Task: estimate the PET-OMat-S (machine-learned potential) result for SnMoV2 (space group Ama2).
Answer: average volume per atom 15.7 Å³/atom

Q: What does mTASK give for MnMgSe2 (space group P-4m2) (+1% equibiaxial strain in (001))?
A: The mh* (harmonic average over directions) is 0.662 mₑ and the maximum spin magnetic moment on a single atom is 4.635 μ_B.

Q: What does DFT (r2SCAN) give for ZnPd3O6 (space group Cmmm) (uniaxial [010] strain of -0.5%)?
A: The strong-absorption onset (α = 10 μm⁻¹) is 1.502 eV, the power reflection coefficient at 589 nm is 45.22 %, the optical constant n at 589 nm is 4.058, the k at 589 nm is 2.011, the optical constant n at 193 nm is 1.513 and the k at 193 nm is 1.614.

Task: estimate the PET-OMat-S (machine-learned potential) result for InAlCdS2Te2 (space group C2).
Answer: Hill-averaged shear modulus GH 15.63 GPa, aggregate Young's modulus Y (VRH) 39.60 GPa, ν_VRH 0.267, longitudinal acoustic velocity (polycrystalline average) 3.313 km s⁻¹, transverse wave speed cT in a polycrystalline solid 1.869 km s⁻¹ and Debye temperature from elastic wave velocities 198.3 K